r2SCAN+D3(BJ) gives SeTe2 [P1] a calculated energy band gap of 0.5 eV. DFT (r2SCAN) gives VNb5N6 [#155] a calculated energy band gap of 0.0 eV. hybrid DFT (HSE06) predicts that Li2LaBiSe2S2 [P2/m] has a calculated energy band gap of 2.0 eV. hybrid DFT (HSE06) gives CsO3Cl [#160] a calculated energy band gap of 7.3 eV. hybrid DFT (HSE06) predicts that MgLu2SiO6 [R-3] has a calculated energy band gap of 7.0 eV. hybrid DFT (HSE06) gives AlB4N5 [#160] a calculated energy band gap of 4.2 eV. mBJ predicts that Cd3HgSTe3 [#6] (P = 1.5 GPa) has a calculated energy band gap of 1.2 eV. DFT (r2SCAN) predicts that HfNbCSn [P-6m2] has a calculated energy band gap of 0.0 eV. OFR2 gives TiIr7 [#225] a calculated energy band gap of 0.0 eV. WC gives CdLaAuGa [#216] a calculated energy band gap of 0.0 eV. DFT-PBEsol predicts that Sc2CuAgSe4 [#8] (P = 3 GPa) has a calculated energy band gap of 0.6 eV. HISS+SOC predicts that La4CuIn3 [#25] has a calculated energy band gap of 0.0 eV. DFT (LDA) predicts that Co2FeAl [Fm-3m] (+0.75% uniaxial strain along [111]) has a calculated energy band gap of 0.0 eV. hybrid DFT (HSE06) predicts that SnSi6C [#6] has a calculated energy band gap of 0.0 eV. DFT-PBEsol gives SrMg2Zn2Ga2 [#166] a calculated energy band gap of 0.0 eV. Measurements on unstrained ZnS (8H, P63mc) find a band gap of 3.83 eV. r2SCAN+D3(BJ) gives 8H-zinc sulfide ((10-10) biaxial strain, ε = -2.4%) a calculated energy band gap of 2.8 eV.